{"formula": "OH-terminated α-cristobalite SiO₂(101) with 4.9 OH nm⁻² as single silanols", "case": "reaction O-AlMe2* + iPrOH → O-AlMe(OiPr)* + CH4 (co-reactant's ligand exchange; following O-H* + AlMe3 → O-AlMe2* + CH4; the grafted Al is bonded to one O and one OH of the surface), periodic cell with a 1.63 nm² cross section", "xc": "RPBE//r2SCAN+rVV10", "remark": "not checked against measurements", "adsorption energy prior to reaction (negative values indicate binding) [eV]": -0.33, "reaction energy after byproduct desorption, relative to the separated reactants [eV]": -1.06, "ΔE from infinitely separated reactants to infinitely separated products for the best of the sites tested [eV]": -1.61, "reaction energy from isolated reactants to adsorbed products (before desorption) [eV]": -0.90, "ΔE_des (gaseous product) [eV]": -0.16}